Calculated properties

With r2SCAN+rVV10, we obtain for Nd-doped polar orthorhombic HfO2 (Pca2₁) with Nd on 6.25% of cation sites and charge-compensating vacancies on 1.56% of O sites (stress-free, one quasi-random Hf30Nd2O63 cell) an average Born effective charge of Nd of 4.15 e, an average Born effective charge of Hf of 5.18 e and an average Born effective charge of O of -2.60 e.